Compound	Space group	System	Functional	Remark	²⁷Al isotropic hyperfine coupling constant [MHz]	b(²⁷Al) = (A<sub>∥</sub> − A<sub>iso</sub>)/2 [MHz]
wurtzite AlN	P63mc	Si on Al's site next to Ti on Al's site, charge +1, spin 1/2, about C1 symmetry, nucleus: Al with 4 N at 1.87 to 1.95 Å, 3.17 Å from the atom with the most spin	hybrid DFT (HSE06)	the isotropic part lacks core polarization	12.2	1.14
α-Al2O3	R-3c	Ca on Al's site next to N on O's site, charge -1, spin 1/2, about C1 symmetry, nucleus: Al with 1 N at 1.86 Å and 5 O at 1.87 to 2.01 Å, 1.86 Å from the atom with the most spin	hybrid DFT (HSE06)	the isotropic part lacks core polarization	-34.3	0.78